r²SCAN+SOC predicts that Na4SrAs2 [R-3m] has a valence-band spin splitting of 0.00 meV, a spin-splitting parameter α of the valence band of 0.00 eV Å, a magnitude of the conduction-band spin splitting of 0.00 meV and a spin-splitting coefficient α for conduction electrons of 0.00 eV Å.
r²SCAN+SOC gives K(UO2)2(C2O4)2(OH)·2H2O [P21/m] a valence-band spin splitting of 0.00 meV, a spin-splitting parameter α of the valence band of 0.00 eV Å, a magnitude of the conduction-band spin splitting of 0.00 meV and a spin-splitting coefficient α for conduction electrons of 0.00 eV Å.
r²SCAN+SOC gives Cs6Po2Se [Immm] a valence-band spin splitting of 0.00 meV, a spin-splitting parameter α of the valence band of 0.00 eV Å, a magnitude of the conduction-band spin splitting of 0.00 meV and a spin-splitting coefficient α for conduction electrons of 0.00 eV Å.
r²SCAN+SOC predicts that Li4Zn(NH2)6 [C222_1, No. 20] has a valence-band spin splitting of 0.00 meV and a magnitude of the conduction-band spin splitting of 0.00 meV.
r²SCAN+SOC predicts that SiO2 [Cmcm, No. 63] has a valence-band spin splitting of 0.00 meV, a spin-splitting parameter α of the valence band of 0.00 eV Å, a magnitude of the conduction-band spin splitting of 0.00 meV and a spin-splitting coefficient α for conduction electrons of 0.00 eV Å.
r²SCAN+SOC gives Rb2AgInBr6 [P21/c] a valence-band spin splitting of 0.00 meV, a spin-splitting parameter α of the valence band of 0.00 eV Å, a magnitude of the conduction-band spin splitting of 0.00 meV and a spin-splitting coefficient α for conduction electrons of 0.00 eV Å.
r²SCAN+SOC predicts that YCuOS [P4/nmm, No. 129] has a valence-band spin splitting of 0.00 meV, a spin-splitting parameter α of the valence band of 0.00 eV Å, a magnitude of the conduction-band spin splitting of 0.00 meV and a spin-splitting coefficient α for conduction electrons of 0.00 eV Å.
r²SCAN+SOC predicts that C14H12O6S3 [C2/c, No. 15] has a valence-band spin splitting of 0.00 meV, a spin-splitting parameter α of the valence band of 0.00 eV Å, a magnitude of the conduction-band spin splitting of 0.00 meV and a spin-splitting coefficient α for conduction electrons of 0.00 eV Å.
r²SCAN+SOC predicts that C20H36NiS8 [P-1, No. 2] has a valence-band spin splitting of 0.00 meV, a spin-splitting parameter α of the valence band of 0.00 eV Å, a magnitude of the conduction-band spin splitting of 0.00 meV and a spin-splitting coefficient α for conduction electrons of 0.00 eV Å.
r²SCAN+SOC predicts that Ag2CdSiSe2S2 [Fmm2, No. 42] has a valence-band spin splitting of 0.00 meV, a spin-splitting parameter α of the valence band of 0.06 eV Å, a magnitude of the conduction-band spin splitting of 0.00 meV and a spin-splitting coefficient α for conduction electrons of 0.18 eV Å.
r²SCAN+SOC gives MgThUO6 [P-31c, No. 163] a valence-band spin splitting of 0.00 meV, a spin-splitting parameter α of the valence band of 0.00 eV Å, a magnitude of the conduction-band spin splitting of 0.00 meV and a spin-splitting coefficient α for conduction electrons of 0.00 eV Å.
r²SCAN+SOC gives SrNbAsO6 [P312] a valence-band spin splitting of 11 meV and a magnitude of the conduction-band spin splitting of 0.00 meV.
r²SCAN+SOC predicts that 1T-ZrS2 has a valence-band spin splitting of 0.00 meV, a spin-splitting parameter α of the valence band of 0.00 eV Å, a magnitude of the conduction-band spin splitting of 0.00 meV and a spin-splitting coefficient α for conduction electrons of 0.00 eV Å.
r²SCAN+SOC gives RbCaAsO4 [Cmcm, No. 63] a valence-band spin splitting of 0.00 meV, a spin-splitting parameter α of the valence band of 0.00 eV Å, a magnitude of the conduction-band spin splitting of 0.00 meV and a spin-splitting coefficient α for conduction electrons of 0.00 eV Å.
r²SCAN+SOC gives Ag2ZrSe2S [C2/m] a valence-band spin splitting of 0.00 meV, a spin-splitting parameter α of the valence band of 0.00 eV Å, a magnitude of the conduction-band spin splitting of 0.00 meV and a spin-splitting coefficient α for conduction electrons of 0.00 eV Å.
r²SCAN+SOC gives KS2F9 [P-1, No. 2] a valence-band spin splitting of 0.00 meV, a spin-splitting parameter α of the valence band of 0.00 eV Å, a magnitude of the conduction-band spin splitting of 0.00 meV and a spin-splitting coefficient α for conduction electrons of 0.00 eV Å.
r²SCAN+SOC predicts that SnF4 [Cmmm, No. 65] has a valence-band spin splitting of 0.00 meV, a spin-splitting parameter α of the valence band of 0.00 eV Å, a magnitude of the conduction-band spin splitting of 0.00 meV and a spin-splitting coefficient α for conduction electrons of 0.00 eV Å.
r²SCAN+SOC gives Ra2PoO4 [I4/mmm, No. 139] a valence-band spin splitting of 0.00 meV, a spin-splitting parameter α of the valence band of 0.00 eV Å, a magnitude of the conduction-band spin splitting of 0.00 meV and a spin-splitting coefficient α for conduction electrons of 0.00 eV Å.
r²SCAN+SOC predicts that Ag2Ge3Te4 [C2/m, No. 12] has a valence-band spin splitting of 0.00 meV, a spin-splitting parameter α of the valence band of 0.00 eV Å, a magnitude of the conduction-band spin splitting of 0.00 meV and a spin-splitting coefficient α for conduction electrons of 0.00 eV Å.
r²SCAN+SOC gives Sr2CrO5 [C2/m, No. 12] a valence-band spin splitting of 0.00 meV, a spin-splitting parameter α of the valence band of 0.00 eV Å, a magnitude of the conduction-band spin splitting of 0.00 meV and a spin-splitting coefficient α for conduction electrons of 0.00 eV Å.
r²SCAN+SOC gives LuSc2N3 [P-3m1, No. 164] a valence-band spin splitting of 0.00 meV, a spin-splitting parameter α of the valence band of 0.00 eV Å, a magnitude of the conduction-band spin splitting of 0.00 meV and a spin-splitting coefficient α for conduction electrons of 0.00 eV Å.
r²SCAN+SOC gives GaH2P3O10 [P21/c] a valence-band spin splitting of 0.00 meV, a spin-splitting parameter α of the valence band of 0.00 eV Å, a magnitude of the conduction-band spin splitting of 0.00 meV and a spin-splitting coefficient α for conduction electrons of 0.00 eV Å.
r²SCAN+SOC gives gamma-LiAlO2 a valence-band spin splitting of 0.00 meV and a magnitude of the conduction-band spin splitting of 0.00 meV.
r²SCAN+SOC gives TiP2S6 [P42/m] a valence-band spin splitting of 0.00 meV, a spin-splitting parameter α of the valence band of 0.00 eV Å, a magnitude of the conduction-band spin splitting of 0.00 meV and a spin-splitting coefficient α for conduction electrons of 0.00 eV Å.
r²SCAN+SOC predicts that Rb2PbI2Br2 [I4/mmm] has a valence-band spin splitting of 0.00 meV, a spin-splitting parameter α of the valence band of 0.00 eV Å, a magnitude of the conduction-band spin splitting of 0.00 meV and a spin-splitting coefficient α for conduction electrons of 0.00 eV Å.
r²SCAN+SOC predicts that ordered Sr0.8Ca0.2H2 [R-3m, No. 166] has a valence-band spin splitting of 0.00 meV, a spin-splitting parameter α of the valence band of 0.00 eV Å, a magnitude of the conduction-band spin splitting of 0.00 meV and a spin-splitting coefficient α for conduction electrons of 0.00 eV Å.
r²SCAN+SOC predicts that K2Mg2(SO4)3 [P2_13, No. 198] has a valence-band spin splitting of 5 meV and a magnitude of the conduction-band spin splitting of 0.00 meV.
r²SCAN+SOC gives K2Li2PbO4 [C2/m, No. 12] a valence-band spin splitting of 0.00 meV, a spin-splitting parameter α of the valence band of 0.00 eV Å, a magnitude of the conduction-band spin splitting of 0.00 meV and a spin-splitting coefficient α for conduction electrons of 0.00 eV Å.
r²SCAN+SOC predicts that RbOH [P2_1/m, No. 11] has a valence-band spin splitting of 0.00 meV, a spin-splitting parameter α of the valence band of 0.00 eV Å, a magnitude of the conduction-band spin splitting of 0.00 meV and a spin-splitting coefficient α for conduction electrons of 0.00 eV Å.
r²SCAN+SOC predicts that BiCdSe2I [C2/m, No. 12] has a valence-band spin splitting of 0.00 meV, a spin-splitting parameter α of the valence band of 0.00 eV Å, a magnitude of the conduction-band spin splitting of 0.00 meV and a spin-splitting coefficient α for conduction electrons of 0.00 eV Å.
r²SCAN+SOC gives Li2YbGeOS3 [Cm, No. 8] a valence-band spin splitting of 14 meV, a magnitude of the conduction-band spin splitting of 15 meV and a spin-splitting coefficient α for conduction electrons of 0.17 eV Å.
r²SCAN+SOC gives C6H18SSi2 [C2/c, No. 15] a valence-band spin splitting of 0.00 meV, a spin-splitting parameter α of the valence band of 0.00 eV Å, a magnitude of the conduction-band spin splitting of 0.00 meV and a spin-splitting coefficient α for conduction electrons of 0.00 eV Å.